Hg$_3$MgSeTe$_3$ (No. 38) by optPBE-vdW => calculated E$_g$ 0.00 eV
Zn2ZrO4 (Imma) by HSE06 hybrid DFT => calculated E$_g$ 3.90 eV